Calculated properties

Calculations on WB (tungsten boride) (space group I4_1/amd, tetragonal) (using the VB cell parameters) with r²SCAN yield a phonon-limited basal-plane resistivity at 300 K of 7.429 μΩ-cm, a phonon contribution to the c-axis resistivity at 300 K of 10.00 μΩ-cm, a total EPC strength λ of 0.352 and a mean free path of electrons at 300 K of 12.66 nm. Experiment gives unstrained WB (β, Cmcm) a resistivity of 86 μΩ cm. Experiment gives unstrained WB (β, orthorhombic Bf CrB-type, Cmcm) a resistivity of 25 μΩ cm.